First-principles data

[HSE06] Ag4AsClO4 [P21]: calculated direct gap E_g^dir = 1.78 eV
[HSE06] F6LiScTl2 [P-3m1]: calculated direct gap E_g^dir = 6.13 eV
[HSE06] CaCd2Sb2 [P-3m1]: calculated direct gap E_g^dir = 0.79 eV, density = 5.81 g cm⁻³, energy relative to the most stable decomposition products = -70 meV atom⁻¹
[HSE06] GaI3 [P21/c]: calculated direct gap E_g^dir = 3.18 eV
[r2SCANh] ordered In0.2Al0.8P [Pna21]: calculated direct gap E_g^dir = 2.72 eV, density = 2.94 g cm⁻³, energy relative to the most stable decomposition products = 6 meV atom⁻¹
[r²SCAN] CdF4Hg2 [P4/nmm]: calculated direct gap E_g^dir = 3.21 eV
[HSE06] KBiTc2O6 [R3]: calculated direct gap E_g^dir = 2.57 eV
[HSE06] Br6Cu2Pd [P-3]: calculated direct gap E_g^dir = 1.30 eV
[r2SCANh] RbLaF4 [P4/mmm]: calculated direct gap E_g^dir = 8.58 eV, density = 4.56 g cm⁻³, energy relative to the most stable decomposition products = 24 meV atom⁻¹
[HSE06] O2Sn [C2/m]: calculated direct gap E_g^dir = 3.01 eV, density = 5.99 g cm⁻³, energy relative to the most stable decomposition products = 151 meV atom⁻¹ [experimental value: O2Sn (tetragonal, P42/mnm): band gap = 3.6 eV; O2Sn (tetragonal, hexagonal or orthorhombic): density = 6.95 g/cm³]
[HSE06] CsLi2(OH)3 [P21/m]: calculated direct gap E_g^dir = 6.15 eV
[HSE06] F4Tl2Zn [I4/mmm]: calculated direct gap E_g^dir = 4.79 eV